When Sr2HfTiO6 in Amm2 is calculated with MACE-MPA-0 (machine-learned potential), the frequency of the lowest Γ-point optical mode (negative values denote imaginary frequencies) is 69.56 1/cm. We ran r²SCAN on WCu in P4/mmm, tetragonal and found that its frequency of the lowest Γ-point optical mode (negative values denote imaginary frequencies) is 157.8 1/cm. When orthorhombic Ca2Si in Pnma (-2% uniaxial strain along [010]) is calculated with r²SCAN, the frequency of the lowest Γ-point optical mode (negative values denote imaginary frequencies) is 94.15 1/cm. When NiCo$_{2}$RuSi$_{8}$ in P4/mmm, tetragonal is calculated with MACE-MPA-0 (machine-learned potential), the frequency of the lowest Γ-point optical mode (negative values denote imaginary frequencies) is 102.2 1/cm. When C15 TaBe$_{2}$ (P = 3 GPa) is calculated with r²SCAN, the frequency of the lowest Γ-point optical mode (negative values denote imaginary frequencies) is 182.9 1/cm. We ran r²SCAN on sodium phosphide in Fm$\bar{3}$m, cubic and found that its frequency of the lowest Γ-point optical mode (negative values denote imaginary frequencies) is 116.8 1/cm. When W$_{2}$TaAg in Cmm2, orthorhombic is calculated with EAM (force field), the frequency of the lowest Γ-point optical mode (negative values denote imaginary frequencies) is 47.81 1/cm. We ran GFN1-xTB (tight binding) on B20 CoSi in P213 and found that its frequency of the lowest Γ-point optical mode (negative values denote imaginary frequencies) is 165.9 1/cm. When magnesium oxide in P6$_{3}$/mmc, hexagonal is calculated with GGA-PBEsol, the frequency of the lowest Γ-point optical mode (negative values denote imaginary frequencies) is -35.33 1/cm and the ε$_{∞}$ (isotropic average) is 2.668. Experiment gives MgO (Fm-3m) an electronic permittivity of 2.95 (table mostly at 300 K). We ran DFT-LDA on ordered InSe$_{0.5}$S$_{0.5}$ in P$\bar{6}$m2, hexagonal and found that its frequency of the lowest Γ-point optical mode (negative values denote imaginary frequencies) is 18.65 1/cm. We ran r²SCAN on ordered AlSb$_{0.25}$P$_{0.25}$As$_{0.5}$ in Pm, monoclinic and found that its frequency of the lowest Γ-point optical mode (negative values denote imaginary frequencies) is 62.93 1/cm. We ran SevenNet-0 (machine-learned potential) on PbLiSc$_{4}$ in P$\bar{6}$m2, hexagonal and found that its frequency of the lowest Γ-point optical mode (negative values denote imaginary frequencies) is -54.97 1/cm. When B2AlSb3 in Imm2 is calculated with GGA-PBE, the frequency of the lowest Γ-point optical mode (negative values denote imaginary frequencies) is 69.58 1/cm. We ran DFT-LDA on ordered GaTe$_{0.5}$Se$_{0.5}$ in P6$_{3}$mc, hexagonal and found that its frequency of the lowest Γ-point optical mode (negative values denote imaginary frequencies) is 18.21 1/cm. When ordered CsTa0.5Nb0.5O3 in P4/mmm is calculated with RPBE, the frequency of the lowest Γ-point optical mode (negative values denote imaginary frequencies) is -410.5 1/cm. When CdCl2 in R-3m (+1% biaxial strain in the (0001) plane) is calculated with r2SCAN+D3(BJ)-ATM, the frequency of the lowest Γ-point optical mode (negative values denote imaginary frequencies) is 133.7 1/cm, the ε$_{∞}$ (isotropic average) is 3.234, the isotropically averaged refractive index n(λ → ∞) is 1.798 and the extraordinary minus ordinary refractive index is -0.158. Experimentally, unstrained CdCl2 (R-3m) has a refractive index of 1.714 (at 589 nm, least principal value).